Computed values

Sc2Ta2N in P4/nmm was studied in r2SCAN meta-GGA, where its crystallographic density D_x equals 9.14 g/cc, its decomposition energy (negative if stable) equals 146 meV per atom, its cohesive energy of the solid equals 6.49 eV atom⁻¹ and its total density of states (TDOS) at E_F equals 0.89 per eV per atom. Mo2 O6 Zr1 in #60 was studied in r2SCAN meta-GGA, where its crystallographic density D_x equals 6.10 g/cc, its decomposition energy (negative if stable) equals 46 meV per atom, its cohesive energy of the solid equals 6.39 eV atom⁻¹ and its total density of states (TDOS) at E_F equals 0.15 per eV per atom. Cr4 In1 Sn3 Ti8 in #215 was studied in r2SCAN meta-GGA, where its crystallographic density D_x equals 6.35 g/cc, its decomposition energy (negative if stable) equals 11 meV per atom, its cohesive energy of the solid equals 4.23 eV atom⁻¹ and its total density of states (TDOS) at E_F equals 0.42 per eV per atom. Au1 O5 Pb1 Sc1 in #19 (treated as non-magnetic) was studied in r2SCAN+rVV10, where its crystallographic density D_x equals 8.17 g/cc and its cohesive energy of the solid equals 4.85 eV atom⁻¹.